According to r²SCAN, the (110) surface of rock-salt HgSe (space group Fm-3m) (ending in half a plane of HgSe over HgSe) has an out-of-plane displacement of outer mercury atoms (positive away from the slab centre) of -0.31 Å and an out-of-plane displacement of outer selenium atoms (positive away from the slab centre) of -0.15 Å.

According to r²SCAN, the (101̄0) face of kotulskite (palladium monotelluride) (outermost layer Te, subsurface 2 Pd) has an out-of-plane displacement of outer tellurium atoms (positive away from the slab centre) of -0.11 Å.

According to r²SCAN+U, Sr₂Cr₃O₈ (011) (space group P1̄) (outermost layer O, subsurface O and SrCr) has an out-of-plane displacement of outer oxygen atoms (positive away from the slab centre) of -0.13 Å.

According to r²SCAN, the (103) surface of V2Pd3 (space group I4/mmm) (ending in half a plane of Pd over V, Pd and Pd) has an out-of-plane displacement of outer palladium atoms (positive away from the slab centre) of -0.10 Å.

According to r²SCAN, the (001) face of zirconium silicon selenide (ZrSiSe) (space group P4/nmm) (outermost layer Se, subsurface Zr) has an out-of-plane displacement of outer selenium atoms (positive away from the slab centre) of 0.06 Å.

At the r²SCAN+rVV10 level, the (170) face of hafnium trisulfide (HfS₃) (space group Cmcm) (outermost layer S, subsurface S, Hf, S, S, S, S, Hf, S and Hf) shows an out-of-plane displacement of outer sulfur atoms (positive away from the slab centre) of -0.29 Å.

According to r²SCAN+rVV10, the (11-20) surface of BaTaSe3 (space group P63/mmc) (ending in Se over BaTaSe) has an out-of-plane displacement of outer selenium atoms (positive away from the slab centre) of -0.04 Å.

According to r²SCAN+rVV10, Au₃TaTe₄ (110) (space group P4̄3m) (outermost layer a half-occupied layer of Au₂Te₂, subsurface AuTaTe₂) has an out-of-plane displacement of outer tellurium atoms (positive away from the slab centre) of -0.03 Å and an out-of-plane displacement of outer gold atoms (positive away from the slab centre) of -0.37 Å.

According to r²SCAN+rVV10, CdIn₄Sb₄Se (112̄0) (space group R3m) (outermost layer CdIn₄Sb₄Se, subsurface CdIn₄Sb₄Se) has an out-of-plane displacement of outer cadmium atoms (positive away from the slab centre) of -0.74 Å, an out-of-plane displacement of outer indium atoms (positive away from the slab centre) of -0.50 Å, an out-of-plane displacement of outer antimony atoms (positive away from the slab centre) of 0.35 Å and an out-of-plane displacement of outer selenium atoms (positive away from the slab centre) of -0.19 Å.

According to r²SCAN+rVV10, InGeS₃ (201̄) (space group C2/m) (outermost layer S, subsurface InS) has an out-of-plane displacement of outer sulfur atoms (positive away from the slab centre) of -0.12 Å.

According to r²SCAN+rVV10, CuGa₄AlTe₈ (101) (space group P4̄2m) (outermost layer 2 Te, subsurface 2 Ga) has an out-of-plane displacement of outer tellurium atoms (positive away from the slab centre) of 0.11 Å.

According to r²SCAN+rVV10, Tl₄Ta₂S₁₁ (110) (space group P1̄) (outermost layer TlS₃, subsurface Tl) has an out-of-plane displacement of outer thallium atoms (positive away from the slab centre) of -0.17 Å and an out-of-plane displacement of outer sulfur atoms (positive away from the slab centre) of 0.02 Å.